Computed values

[HSE06-D3(BJ) on r²SCAN+rVV10 geometries] one Br atom on free-standing graphene with a divacancy whose 4 rim atoms are replaced by O (remark: r2SCAN+rVV10 missed the one such barrier measured; bonds of the sheet break open; the atom probably desorbs more easily than it passes; partly strain, at r2SCAN+rVV10's lattice constant): penetration barrier through the sheet from the landing site = 3.21 eV